First-principles data

## Sb2Sn7Te2(0001) surface (#166)
DFT (PBEsol) results
work function: 4.13 eV

## RuOs3 (P63/mmc), (10-10) surface
DFT (r2SCAN) results
work function: 4.92 eV

## GeZr(110) surface (#62)
DFT (r2SCAN) results
work function: 3.65 eV

## C2NbTi(10-14) surface (#166)
DFT (r2SCAN) results
work function: 3.83 eV

## Ca6Ta7N14 (P-1), (3-11) surface
DFT (r2SCAN) results
work function: 2.04 eV

## AlGeRu2(210) surface (#225)
DFT (r2SCAN) results
work function: 4.54 eV

## CaIn4Sn4(310) surface (#139)
DFT (r2SCAN) results
work function: 3.99 eV

## Hf3Ge (P42/n), (110) surface
DFT (r2SCAN) results
work function: 3.51 eV